Calculated properties

r²SCAN run on glassy InGaZnO₄, Ga atom (bonded to 4 O; 3.73 Å from the defect) at interstitial H (charge +1; as a hydroxyl; nearest metals In at 2.6 Å, In at 2.7 Å, Ga at 3.0 Å, Ga at 3.0 Å and Zn at 3.4 Å) (remark: not checked against measurements; a learned potential made the glass; without the cell's charged background, about 0.2 eV higher per unit of positive charge; with the core hole its sign may differ) finished: initial-state Ga 1s core-level binding energy shift relative to the Ga average in the defect-free film = -0.17 eV, initial-state contribution to the Ga 1s binding energy shift, referenced to the same atom with no defect present = -0.09 eV
r²SCAN run on glassy Ga₂O₃, Ga atom (bonded to 4 O; 3.52 Å from the defect) at an O vacancy holding one H (charge -1; as H on metal; the missing O was bonded to 3 Ga; nearest metals Ga at 1.3 Å, Ga at 1.6 Å, Ga at 2.6 Å, Ga at 3.5 Å and Ga at 3.5 Å) (remark: not checked against measurements; a learned potential made the glass; metals trap two of the electrons, and in HSE06 such forms are almost never as stable as charge +1; without the cell's charged background, about 0.2 eV higher per unit of positive charge; with the core hole its sign may differ) finished: initial-state Ga 1s core-level binding energy shift relative to the Ga average in the defect-free film = 0.27 eV, initial-state contribution to the Ga 1s binding energy shift, referenced to the same atom with no defect present = 0.02 eV